Calculated properties

PBEsol on r²SCAN geometries gives an O vacancy (2.2 Å into the amorphous HfO2 from the electrode's outer plane; nearest its centre are O at 1.6 Å, Hf at 2.0 Å and O at 2.1 Å) in a stack of metal-insulator-metal structure with Ru(0001) electrodes and an amorphous HfO$_{2}$ dielectric (remark: atoms' shifts narrowly missed their lab check; one small model of the interface; the stack has a lower, rebuilt form; includes a wider rearrangement of the stack) a defect-induced initial-state Hf 4f core-level shift for one atom 2.6 Å from the defect center of 0.03 eV, a defect-induced initial-state O 1s core-level shift for one atom 3.2 Å from the defect center of 0.12 eV, a change in Ru 3d binding energy on introducing the defect (initial-state model, single atom, lower in value of 2 kinds of site 3.3 Å from the defect centre) of -0.07 eV, a defect-induced initial-state Ru 3d binding-energy shift for one atom 3.3 Å from the defect center (higher-valued of 2 site types at that distance) of 0.00 eV, a change in O 1s binding energy on introducing the defect (initial-state model, single atom, lower in value of 2 kinds of site 3.3 Å from the defect centre) of -0.18 eV and a defect-induced initial-state O 1s binding-energy shift for one atom 3.3 Å from the defect center (higher-valued of 2 site types at that distance) of 0.07 eV.
PBEsol on HSE06 geometries predicts that an O vacancy (charge +2; 1.0 Å into the amorphous Al2O3 from the interface; nearest its centre are Al at 1.6 Å, O at 1.6 Å and O at 2.1 Å) in a stack of bilayer of a-HfO$_{2}$ on top of a-Al$_{2}$O$_{3}$ (remark: atoms' shifts narrowly missed their lab check; one small model of the interface; includes a wider rearrangement of the stack) has a defect-induced initial-state Hf 4f core-level shift for one atom 2.5 Å from the defect center of 0.37 eV, a defect-induced initial-state O 1s core-level shift for one atom 2.6 Å from the defect center of 0.07 eV, a change in O 1s binding energy on introducing the defect (initial-state model, single atom, lower in value of 2 kinds of site 2.9 Å from the defect centre) of -0.04 eV, a defect-induced initial-state O 1s binding-energy shift for one atom 2.9 Å from the defect center (higher-valued of 2 site types at that distance) of 0.50 eV, a defect-induced initial-state O 1s core-level shift for one atom 3.0 Å from the defect center of 0.27 eV and a defect-induced initial-state Al 2p core-level shift for one atom 3.2 Å from the defect center of 0.45 eV.
PBEsol on HSE06 geometries predicts that interstitial H (charge +1; 0.4 Å into the amorphous HfO2 from the interface; nearest its centre are H at 0.0 Å, O at 1.0 Å and O at 2.2 Å) in a stack of bilayer of a-HfO$_{2}$ on top of a-InGaZnO$_{4}$ (remark: atoms' shifts narrowly missed their lab check; one small model of the interface; includes a wider rearrangement of the stack) has a defect-induced initial-state Hf 4f core-level shift for one atom 3.4 Å from the defect center of 0.28 eV and a defect-induced initial-state O 1s core-level shift for one atom 3.5 Å from the defect center of 0.07 eV.
PBEsol on r²SCAN geometries gives an O vacancy (4.5 Å into the amorphous HfO2 from the electrode's outer plane; nearest its centre are Hf at 2.0 Å, Hf at 2.1 Å and Hf at 2.1 Å) in a stack of a-HfO$_{2}$ and a-SiO$_{2}$ between two TiN(001) electrodes (+1.7 O/nm²) (remark: atoms' shifts narrowly missed their lab check; one small model of the interface; a lower structure may be missing) a defect-induced initial-state Hf 4f core-level shift for one atom 2.0 Å from the defect center of 0.15 eV, a change in Hf 4f binding energy on introducing the defect (initial-state model, single atom, lower in value of 2 kinds of site 2.1 Å from the defect centre) of -0.28 eV, a defect-induced initial-state Hf 4f binding-energy shift for one atom 2.1 Å from the defect center (higher-valued of 2 site types at that distance) of -0.02 eV, a defect-induced initial-state O 1s core-level shift for one atom 2.4 Å from the defect center of 0.06 eV, a defect-induced initial-state O 1s core-level shift for one atom 2.6 Å from the defect center of 0.11 eV and a defect-induced initial-state O 1s core-level shift for one atom 2.7 Å from the defect center of 0.18 eV.
PBEsol on r²SCAN geometries gives Al on Hf's site (3.3 Å into the monoclinic HfO2(010) from the electrode's outer plane; nearest its centre are Al at 0.0 Å, O at 1.8 Å and O at 1.8 Å) in a stack of monoclinic HfO$_{2}$(010) sandwiched between TiN(001) electrodes with an excess of 3.7 O atoms/nm² (remark: atoms' shifts narrowly missed their lab check; one small model of the interface) a defect-induced initial-state Hf 4f core-level shift for one atom 3.1 Å from the defect center of 0.01 eV, a defect-induced initial-state O 1s core-level shift for one atom 3.2 Å from the defect center of 0.05 eV, a defect-induced initial-state Hf 4f core-level shift for one atom 3.3 Å from the defect center of 0.12 eV, a defect-induced initial-state Ti 2p core-level shift for one atom 3.3 Å from the defect center of -0.14 eV, a defect-induced initial-state Hf 4f core-level shift for one atom 3.5 Å from the defect center of -0.19 eV and a defect-induced initial-state O 1s core-level shift for one atom 3.5 Å from the defect center of -0.01 eV.
PBEsol on HSE06 geometries predicts that an O vacancy with added F (charge -1; 1.6 Å into the amorphous HfO2 from the interface; nearest its centre are F at 0.0 Å, Hf at 2.1 Å and Hf at 2.2 Å) in a stack of bilayer of a-HfO$_{2}$ on top of a-SiO$_{2}$ (remark: atoms' shifts narrowly missed their lab check; one small model of the interface; includes a wider rearrangement of the stack; atoms move off their sites) has a defect-induced initial-state Hf 4f core-level shift for one atom 2.6 Å from the defect center of -0.04 eV, a defect-induced initial-state O 1s core-level shift for one atom 2.7 Å from the defect center of -0.44 eV, a defect-induced initial-state O 1s core-level shift for one atom 2.8 Å from the defect center of -0.37 eV, a defect-induced initial-state O 1s core-level shift for one atom 2.9 Å from the defect center of -0.42 eV, a defect-induced initial-state Hf 4f core-level shift for one atom 3.2 Å from the defect center of -0.50 eV and a defect-induced initial-state O 1s core-level shift for one atom 3.3 Å from the defect center of -0.10 eV.